First-principles data

crystal; symmetry; case; theory; remark; result; experiment
IrRu3; Pmm2; -; PET-OMat-S (machine-learned potential); -; atomic volume 13.9 Å^3/atom; -
Ag2NaCl3; Immm; -; GAM; without LO-TO splitting; ω_max(Γ) 234 1/cm; -
Pb5MgSSe5; P2/m; (001) in-plane biaxial strain of +4.5%, no out-of-plane cell relaxation; HSE06; -; lowest Γ-point phonon frequency excluding acoustic modes (imaginary reported as negative) -74.65 1/cm; -
CdHgZn2Se3Te; P1; -; LDA; doubtful: the gap is so narrow that the bands may be inverted; hole effective mass mh* harmonically averaged over directions 0.077 m0; -
RhAs; P63/mmc; -; HISS; without LO-TO splitting; ω_max(Γ) 240 1/cm; -
ordered Mg0.75Hg0.25Te; P-43m; -; PBEsol; -; "polycrystalline shear wave velocity 1.575 km s⁻¹; elastic Debye temperature θD 163.4 K"; -
SiBr2Cl; C2/m; at a pressure of 1.5 GPa; rVV10; -; atomic volume 28.4 Å^3/atom; -
Cd2Mg2S3Se; Pmm2; -; AM05; -; atomic volume 24.7 Å^3/atom; -
δ-Al3Pd2; P-3m1; ε_biax = +1% in the (11-20) plane; PBEsol; -; "electronic density of states near the Fermi level (within about 0.2 eV) 0.235 states/eV per atom; E_strained − E_unstrained 2.318 meV per atom; mean in-plane stress σ∥ (positive = tensile) 2.410 GPa"; -
MgGeO3; R32; lattice parameters set to MgSiO3 values; r2SCAN; -; lowest Γ-point phonon frequency excluding acoustic modes (imaginary reported as negative) 256.1 1/cm; -
AuMn3N; Pm-3m; -; HSE06; "not the ground state; without LO-TO splitting"; ω_max(Γ) 581 1/cm; -
Hf4N; Pm-3m; -; HSE06; -; lowest Γ-point phonon frequency excluding acoustic modes (imaginary reported as negative) 84.07 1/cm; -
NiYB2; Amm2; at a pressure of 6 GPa; LDA; without LO-TO splitting; ω_max(Γ) 1059 1/cm; -
Ge3Pb5; R3m; -; HISS+SOC; -; theoretical bandgap 0.00 eV; -
TaCu3Se3Te; R3m; -; r2SCAN; without LO-TO splitting; ω_max(Γ) 278 1/cm; -
ZnNiRhCa2; Imm2; at a pressure of 3 GPa; PET-OMat-S (machine-learned potential); -; atomic volume 19.1 Å^3/atom; -
Na2MgZnAs2; P-4m2; -; HSE12s; -; atomic volume 21.9 Å^3/atom; -
PtRbO6Br; P312; -; r2SCAN+D3(BJ)-ATM; -; CBM effective mass 1.95 m0; -
ordered Sr0.5Ca0.5PbO3; Pmc2_1; -; HSE06; -; "theoretical lowest direct bandgap 1.595 eV; Voigt–Reuss–Hill shear modulus 59.42 GPa; Young's modulus (Voigt–Reuss–Hill average) 155.0 GPa; ν_VRH 0.304; isotropic aggregate VP 5.295 km s⁻¹; polycrystalline shear wave velocity 2.808 km s⁻¹"; -
AgPd2Mg; P4/mmm; lattice parameters set to MgPd2Zn values; r2SCAN; -; theoretical bandgap 0.00 eV; -
K2InBiIBr5; P1; -; PBEsol; -; "lattice constant a 7.880 angstrom; b lattice parameter 8.057 angstrom; c-axis lattice parameter 8.266 angstrom; volumetric mass density 3.974 g/cm³; mean nearest-neighbour distance 2.988 angstrom"; -
ScBi3Se3Te3; R3m; -; optPBE-vdW; -; CBM effective mass 0.21 m0; -
Sn2Ge2SSe3; Pm; +3% biaxial strain in the (001) plane; r2SCAN+rVV10; without LO-TO splitting; ω_max(Γ) 263 1/cm; -
Sc5BN6; P2/m; -; r2SCAN; -; "volumetric mass density 4.146 g/cm³; mean nearest-neighbour distance 2.100 angstrom; lattice constant a 5.538 angstrom; b lattice parameter 3.023 angstrom; c-axis lattice parameter 7.663 angstrom; cell angle beta (conventional cell) 93.55 °"; -
InRuBa2O6; Fm-3m; ε_biax = +1.5% in the (111) plane; B1WC; not the ground state; net magnetic moment μ 0.30 Bohr magnetons per atom; -
PdFe; I4_1/amd; (001) in-plane biaxial strain of +1%, no out-of-plane cell relaxation; r2SCAN; -; net magnetic moment μ 1.77 Bohr magnetons per atom; unstrained PdFe (disordered fcc, Fm-3m): saturation moment per atom = 1.5 μB (298 K, atomically disordered)
ZnAgY; P-6m2; -; r2SCAN; -; ρ0 × λ (∥ c) 9.390 10⁻¹⁶ Ω m²; -
zinc-blende SiGe; F-43m; +3.6% uniaxial strain along [001]; PET-OMAD-S (machine-learned potential); -; lowest Γ-point phonon frequency excluding acoustic modes (imaginary reported as negative) 395.6 1/cm; -
Cd3STe2; Imm2; ε_biax = -2% in the (001) plane; DD-RSH-CAM; -; theoretical bandgap 1.59 eV; -
Pt2Ta; Immm; -; PBEsol; -; lowest Γ-point phonon frequency excluding acoustic modes (imaginary reported as negative) 109.4 1/cm; -
33R-SiC; -; ε_biax = -0.5% in the (11-20) plane; v2-sregTM; -; theoretical lowest direct bandgap 3.173 eV; unstrained SiC (3C, F-43m): smallest direct gap = 6.0 eV (298 K)
Mg2Pd3Zn; P4/mmm; -; SevenNet-0 (machine-learned potential); doubtful: it relaxed to a cell whose proportions differ from the given one's by over 8%; lowest Γ-point phonon frequency excluding acoustic modes (imaginary reported as negative) 74.63 1/cm; -